Calculated properties

Task: estimate the RPBE//rev-vdW-DF2 result for the reaction Al(N(CH3)2)2(Cp)* → Al(N(CH3)2)(Cp)* + N(CH3)2* on Al-terminated Al3Ta(110) (remark: this method puts whole depositions too far uphill).
Answer: energy change of the surface reaction, each species adsorbed on its own -0.38 eV

Task: estimate the rev-vdW-DF2 result for the surface step CCCC* ⟶ CCC* + C* on the silicon-terminated (112) facet of tetragonal MoSi2 (remark: not checked against measurements; the surface itself rearranges).
Answer: energy change of the surface reaction, each species adsorbed on its own 0.42 eV